Simulation summary

Si(111) with a single hydrogen atom chemisorbed on each first-layer silicon atom, etch step (*Si)SiI3 → *SiI + SiI2(g) (SiI2 leaving), lateral cell size: 1.15 nm²; transition-state theory on HSE06-D3(BJ)//r2SCAN+rVV10 with a ωB97M-V cluster correction (remark: r2SCAN+rVV10 missed its lab check on barriers); log10 of the barrier-crossing rate constant in s⁻¹ at 25 °C: -13.1; log10 of the barrier-crossing rate constant in s⁻¹ at 250 °C: -1.9; log10 of the barrier-crossing rate constant in s⁻¹ at 600 °C: 4.1